First-principles data

* (110) face of bare tantalum, ordered monolayer of the carboxylic acid C13H26O2 (R-COOH → RCOO* + ½ H2, R = dodecyl), molecules packed at 3.72 per nm², 2 to a cell: rev-vdW-DF2 (remark: this kind of calculation missed its lab check; such tilts were far too large; a carboxylate has bent over, and binds through its carbon too) mean tilt of the tails from the surface normal 46.5 degrees
* pristine (100) face of TiN, ordered monolayer of the carboxylic acid C7H6O2 (R-COOH → RCOO* + ½ H2, R = phenyl), molecules packed at 3.2 per nm², 2 to a cell: rev-vdW-DF2 (remark: this kind of calculation missed its lab check; such tilts were far too large) mean tilt of the tails from the surface normal 7 degrees
* bare α-Al2O3(0001) slab, ordered monolayer of the carboxylic acid C7H6O2 (R-COOH → RCOO* + H*, R = phenyl, H* on a surface anion), molecules packed at 5.11 per nm², 2 to a cell: rev-vdW-DF2 (remark: this kind of calculation missed its lab check; such tilts were far too large) mean tilt of the tails from the surface normal 3.5 degrees
* clean monoclinic ZrO2(-111), ordered monolayer of the thiol C4H10S (R-SH → RS* + H*, R = butyl, H* on a surface anion), molecules packed at 4.51 per nm², 2 to a cell: rev-vdW-DF2 (remark: this kind of calculation missed its lab check; such tilts were far too large; protons moved, so the layer isn't quite the equation's product) mean tilt of the tails from the surface normal 34 degrees
* (111) face of bare platinum, ordered monolayer of the thiol C18H38S (R-SH → RS* + ½ H2, R = octadecyl), molecules packed at 4.28 per nm², 2 to a cell: rev-vdW-DF2 (remark: this kind of calculation missed its lab check; such tilts were far too large) mean tilt of the tails from the surface normal 41.5 degrees
* (111) face of bare silver, ordered monolayer of the phosphonic acid C8H19O3P (R-PO(OH)2 → RPO3H* + ½ H2, R = octyl), molecules packed at 3.97 per nm², 2 to a cell: rev-vdW-DF2 (remark: this kind of calculation missed its lab check; such tilts were far too large) mean tilt of the tails from the surface normal 45 degrees
* (110) face of bare tungsten, ordered monolayer of the thiol C8H18S (R-SH → RS* + ½ H2, R = octyl), molecules packed at 4.04 per nm², 2 to a cell: rev-vdW-DF2 (remark: this kind of calculation missed its lab check; such tilts were far too large) mean tilt of the tails from the surface normal 44 degrees
* 4H-SiC(0001), with one OH on each top Si atom, ordered monolayer of the silanetriol C18H40O3Si (O-H* + R-Si(OH)3 → O-Si(OH)2R* + H2O, R = octadecyl), molecules packed at 4.88 per nm², 2 to a cell: rev-vdW-DF2 (remark: this kind of calculation missed its lab check; on the hexagonally stacked one of this polytype's two terraces; such tilts were far too large; the silanes aren't cross-linked) mean tilt of the tails from the surface normal 28.5 degrees